Simulation summary

Compound	Space group	Case	Method	Remark	Average Fermi velocity [×10⁵ m/s]
TiGeSb	P4/nmm, #129	r2SCAN-relaxed structure	r²SCAN+SOC	-	5.52
SrAs3	C2/m	r2SCAN structure, axes c < b < a	DFT (PBEsol)	without dispersion, so weakly bound layers or chains may lie too far apart	4.85
klockmannite copper monoselenide	P63/mmc, #194	r2SCAN-relaxed structure	LAK	-	5.26
PbIn4Sr3	Cmcm, #63	structure optimized with r2SCAN, axes chosen so that c > b > a	HSE06 hybrid DFT	-	5.69
TlMgLi2	Fm-3m, #225	r2SCAN-relaxed structure	LAK	-	11.2
high-temperature Ir2LaSi2	-	r2SCAN-relaxed structure	r2SCAN meta-GGA	-	4.78
In4NiSr	Cmcm, #63	structure optimized with r2SCAN, axes chosen so that b > c > a	r2SCAN meta-GGA	-	8.16
Tl2Li5	R-3m, #166	r2SCAN-relaxed structure	DFT (PBEsol)	-	8.34
AlNbRu2	Fm-3m, #225	r2SCAN-relaxed structure	DFT (PBEsol)	it has a gap, or nearly one, in some functional, so may be no metal	4.17
CdTi2C	P63/mmc, #194	r2SCAN-relaxed structure	DFT (PBEsol)	-	4.54
γ-zirconium monohydride	-	r2SCAN-relaxed structure	r2SCAN meta-GGA	-	4.44
Rh6SrAs4	P-6m2, #187	r2SCAN-relaxed structure	DFT (PBEsol)	-	3.46
NbReSi	Ima2	r2SCAN structure, axes c < a < b	HSE06 hybrid DFT	-	3.68
B2 RhSc	-	r2SCAN-relaxed structure	HSE06 hybrid DFT	-	8.33
BiCuCa	P63/mmc, #194	r2SCAN-relaxed structure	DFT (PBEsol)	without dispersion, so weakly bound layers or chains may lie too far apart; its Fermi surface is small, so slight doping could change this greatly; it has a gap, or nearly one, in some functional, so may be no metal	4.67
CoCaSi	P4/nmm, #129	r2SCAN-relaxed structure	LAK	without dispersion, so weakly bound layers or chains may lie too far apart	5.00